DFT results

the gas-phase ion-pair formation e⁻ + HfH2F → HfH2⁺ + F⁻ + e⁻ | CCSD(T)//ωB97X-D3(BJ) (remark: not checked against measurements; a structure keeps a stray imaginary mode) | thermochemical threshold energy at 0 K 10.79 eV
gas-phase dissociative ionization e⁻ + GaMe2(Me-amd) → GaMe(Me-amd)⁺ + CH3 + 2 e⁻, Me-amd: N,N'-dimethylacetamidinato | r²SCAN-D4//ωB97X-D3(BJ) (remark: not checked against measurements) | thermochemical threshold energy at 0 K 8.29 eV
CF2ClCFCl⁺ formation from gas-phase CF2ClCF2Cl (e⁻ + CF2ClCF2Cl → CF2ClCFCl⁺ + F + 2e⁻), parent molecule: 1,2-dichlorotetrafluoroethane | B2GP-PLYP-D3(BJ)//ωB97X-D3(BJ) (remark: this method's mean absolute error is over its lab check's limit) | thermochemical threshold energy at 0 K 13.51 eV
SiHCl2SiCl2⁺ formation from gas-phase Si2HCl5 (e⁻ + Si2HCl5 → SiHCl2SiCl2⁺ + Cl + 2e⁻), parent molecule: pentachlorodisilane | r²SCAN-D4//ωB97X-D3(BJ) (remark: not checked against measurements) | thermochemical threshold energy at 0 K 12.05 eV
gas-phase dissociative electron attachment e⁻ + InMe2(SiMe3) → InMe(SiMe3)⁻ + CH3 | ωB97M-V//ωB97X-D3(BJ) (remark: not checked against measurements) | thermochemical threshold energy at 0 K 1.39 eV
process e⁻ + P(SiH3)3 → P(SiH3)2 + SiH3⁻ (dissociative attachment, gas phase) | PBE0-D3(BJ)//ωB97X-D3(BJ) (remark: not checked against measurements) | thermochemical threshold energy at 0 K 1.77 eV
gas-phase ion-pair formation e⁻ + YMe2(OH) → YMe(OH)⁺ + CH3⁻ + e⁻ | r²SCAN-D4//ωB97X-D3(BJ) (remark: not checked against measurements) | thermochemical threshold energy at 0 K 8.29 eV
the gas-phase ion-pair formation e⁻ + AlCl(NHtBu) → AlCl⁻ + NHtBu⁺ (rearranged) + e⁻ | B2GP-PLYP-D3(BJ)//ωB97X-D3(BJ) (remark: not checked against measurements) | thermochemical threshold energy at 0 K 7.11 eV